Computed values

formula	symmetry	case	theory	computed bandgap energy [eV]
Sc4ZrS	C2/c	-	HSE06 hybrid DFT	0.00
CB4Cl6O	R3m	under an applied pressure of 1.5 GPa	DD-r²SCANH	7.12
Zr2B3	Cmcm	+2% axial strain in the [001] direction	HSE06 hybrid DFT	0.00
PMCA silver zinc tin sulfide	P-42m	ordering with P-42m symmetry, 67% of pairs unlike	HSE06 hybrid DFT	1.37
La2MgSiO6	R-3	-2.4% biaxial strain parallel to (0001)	GGA-PBEsol	3.78
Na6AsPS8	Pm	-2% uniaxial strain along [001]	r2SCAN meta-GGA	2.60
diindium pentatelluride	Cmc21	-	DFT-LDA	0.70
Co6Mn	C2/m	-	HSE06 hybrid DFT	0.00
Ga3InPSb3	Amm2	-	PBEsol+SOC	0.00
Ti2Co4CuRh	P4/mmm	at 5 GPa	GGA-PBEsol	0.00
HgSn2C3N6	C2/m	-	GGA-PBEsol	1.20
Ag7Sn	Fmmm	-	HSE06 hybrid DFT	0.00
RhPbF6	R-3	-	GGA-PBEsol	0.00
scandium oxyfluoride	R-3m	-	HISS	7.18
C5H4N2O2	P21/m	-	HSE06+D3(BJ)	4.41
PtCd2O4	Cmmm	-	WC	0.36